Simulation summary

Crystal	Space group	Method	Remark	Result
K2Sc2Bi2S	I4/mmm	r²SCAN+rVV10	-	formation energy -1.18 eV per atom
Cs4HClBr2	P2/m, no. 10	vdW-DF-C09	doubtful	hole mass (harmonic mean over directions) 2.696 m_e
CrCo4Al3	P4/mmm, no. 123	PBEsol+DMFT	-	largest lasting moment of a d shell in the paramagnet 1.917 μB; largest instantaneous moment of a d shell 2.683 μB
CdNi5	P-62m, no. 189	MACE-MPA-0 (machine-learned potential)	-	formation energy 0.11 eV per atom